Formula & Space group & System & Functional & Remark & Result \\
\hline
ZnGa$_2$S$_2$Te$_2$ & P1, #1 & - & DFT (PBEsol) & - & bulk modulus 41 GPa \\
Rb$_2$KRhCl$_6$ & P$\bar{3}$m1, #164 & neutral V$_\text{Cl}$, cell size N$_{atoms}$ = 30 & DFT (r2SCAN) & - & calculated maximum gap around the Fermi energy 1.514 eV; calculated E$_{LUMO}$ − E$_{HOMO}$ 1.514 eV \\
In$_3$GaAl$_2$N$_4$P$_2$ & C2, #5 & - & SevenNet-l3i5 (machine-learned potential) & - & polycrystalline shear modulus in the Voigt-Reuss-Hill approximation 37.79 GPa; polycrystalline Young's modulus (Hill) 101.4 GPa; highest zone-center phonon frequency of the computed cell 559.2 cm^-1; energy of mixing ΔE$_{mix}$ (reference states: Ga$_2$AlN$_2$P and In$_2$AlN$_2$P, both in space group Imm2) 4.894 meV atom⁻¹; Poisson's ratio ν$_H$ in the Hill approximation 0.341; empirically predicted hardness H$_V$ 5.707 GPa \\
Al$_3$P$_2$As & P2$_1$, #4 & C$_\text{P}$ (site 2 of 2), site fraction 1/16 & DFT-LDA & doubtful: it includes the strain energy of another functional's geometry & substitutional energy 2.55 eV \\